First-principles data

When antipolar orthorhombic (Pbca) HfO2 with Se on 1.56% of the anion sites (no external stress, supercell composition Hf<sub>32</sub>O<sub>63</sub>Se) is calculated with LDA (remark: not checked against measurements), the energy relative to the polar Pca21 phase is -20.3 meV per formula unit.
When monoclinic HfO<sub>2</sub> (P21/c) alloyed with Al and V at 6.25% and 6.25% of the metal sites, respectively (zero external stress, random alloy modelled by one Hf<sub>28</sub>Al<sub>2</sub>V<sub>2</sub>O<sub>64</sub> SQS) is calculated with HSE06 on r2SCAN+rVV10 geometries (remark: not checked against measurements), the energy relative to the polar Pca21 phase is -56.6 meV per formula unit.
When antipolar orthorhombic (Pbca) HfO2 with Al on 3.12% of the cation sites, Y on 3.12% of the cation sites and compensating vacancies on 1.56% of the O sites (stress-free, one quasi-random Hf30AlYO63 cell) is calculated with PBEsol (remark: not checked against measurements), the energy relative to the polar Pca21 phase is -16.2 meV per formula unit.
When non-polar orthorhombic (Pbcn) HfO2 with Cr on 12.5% of the cation sites and compensating vacancies on 3.12% of the O sites (stress-free, one quasi-random Hf28Cr4O62 cell) is calculated with PBEsol (remark: not checked against measurements), the energy relative to the polar Pca21 phase is 38.4 meV per formula unit.
When monoclinic HfO<sub>2</sub> (P21/c) alloyed with Ba and Mo at 6.25% and 6.25% of the metal sites, respectively (zero external stress, random alloy modelled by one Hf<sub>28</sub>Ba<sub>2</sub>Mo<sub>2</sub>O<sub>64</sub> SQS) is calculated with LDA (remark: not checked against measurements), the energy relative to the polar Pca21 phase is -16.9 meV per formula unit.
When tetragonal (P42/nmc) Hf0.5Zr0.5O2 with Cr on 12.5% of the cation sites and compensating vacancies on 3.12% of the O sites (stress-free, one quasi-random Hf14Zr14Cr4O62 cell) is calculated with PBEsol (remark: the same calculation in r2SCAN+rVV10 missed its lab check; the tetragonal cell is distorted, and is tetragonal only on average), the energy relative to the polar Pca21 phase is 13.8 meV per formula unit.
When antipolar orthorhombic (Pbca) HfO2 with Al on 6.25% of the cation sites and Mo on 3.12% of the cation sites (stress-free, one quasi-random Hf29Al2MoO64 cell) is calculated with PBEsol (remark: not checked against measurements), the energy relative to the polar Pca21 phase is -1.7 meV per formula unit.
We ran PBEsol on antipolar orthorhombic (Pbca) Hf0.5Zr0.5O2 with Sc on 6.25% of the cation sites and H on 3.12% of the anion sites (stress-free, one quasi-random Hf15Zr15Sc2O62H2 cell) (remark: not checked against measurements) and found that its energy relative to the polar Pca21 phase is -10.0 meV per formula unit.
We ran HSE06 on r2SCAN+rVV10 geometries on tetragonal (P42/nmc) Hf0.5Zr0.5O2 with Ho on 18.8% of the cation sites and compensating vacancies on 4.69% of the O sites (stress-free, one quasi-random Hf13Zr13Ho6O61 cell) (remark: the same calculation in r2SCAN+rVV10 missed its lab check; the polar phase is strongly distorted; a more distorted form of the stress-free polar phase is lower; the tetragonal cell is distorted, and is tetragonal only on average; nearer to cubic than to tetragonal) and found that its energy relative to the polar Pca21 phase is -66.5 meV per formula unit.
We ran PBEsol on antipolar orthorhombic (Pbca) Hf<sub>0.75</sub>Zr<sub>0.25</sub>O<sub>2</sub> doped with 6.25 cat.% Gd, charge-compensated by oxygen vacancies on 1.56% of the O sites (zero external stress, random alloy modelled by one Hf<sub>23</sub>Zr<sub>7</sub>Gd<sub>2</sub>O<sub>63</sub> SQS) (remark: not checked against measurements) and found that its energy relative to the polar Pca21 phase is -10.2 meV per formula unit.
When antipolar orthorhombic (Pbca) ZrO<sub>2</sub> doped with 6.25 cat.% Ho, charge-compensated by oxygen vacancies on 1.56% of the O sites (zero external stress, random alloy modelled by one Zr<sub>30</sub>Ho<sub>2</sub>O<sub>63</sub> SQS) is calculated with HSE06 on r2SCAN+rVV10 geometries (remark: not checked against measurements), the energy relative to the polar Pca21 phase is -2.8 meV per formula unit.
When antipolar orthorhombic (Pbca) ZrO<sub>2</sub> doped with 12.5 cat.% Pr, charge-compensated by oxygen vacancies on 3.12% of the O sites (zero external stress, random alloy modelled by one Zr<sub>28</sub>Pr<sub>4</sub>O<sub>62</sub> SQS) is calculated with r2SCAN (remark: not checked against measurements; the polar phase is strongly distorted), the energy relative to the polar Pca21 phase is 5.4 meV per formula unit.
We ran LDA on monoclinic P21/c HfO<sub>2</sub> with 12.5% cation-site Tb doping and 3.12% of O sites vacant for charge compensation (zero external stress, random alloy modelled by one Hf<sub>28</sub>Tb<sub>4</sub>O<sub>62</sub> SQS) (remark: not checked against measurements) and found that its energy relative to the polar Pca21 phase is -19.4 meV per formula unit.
When tetragonal P42/nmc Hf<sub>0.5</sub>Zr<sub>0.5</sub>O<sub>2</sub> with Mg and W substituting 3.12% and 3.12% of the cations, respectively (zero external stress, random alloy modelled by one Hf<sub>15</sub>Zr<sub>15</sub>MgWO<sub>64</sub> SQS) is calculated with HSE06 on r2SCAN+rVV10 geometries (remark: the same calculation in r2SCAN+rVV10 missed its lab check), the energy relative to the polar Pca21 phase is 37.7 meV per formula unit.
When antipolar orthorhombic (Pbca) HfO2 with Al on 12.5% of the cation sites and Mo on 6.25% of the cation sites (stress-free, one quasi-random Hf26Al4Mo2O64 cell) is calculated with PBEsol (remark: not checked against measurements), the energy relative to the polar Pca21 phase is 20.2 meV per formula unit.
We ran r2SCAN on monoclinic ZrO<sub>2</sub> (P21/c) alloyed with Sc and Mo at 6.25% and 3.12% of the metal sites, respectively (zero external stress, random alloy modelled by one Zr<sub>29</sub>Sc<sub>2</sub>MoO<sub>64</sub> SQS) (remark: not checked against measurements) and found that its energy relative to the polar Pca21 phase is -48.2 meV per formula unit.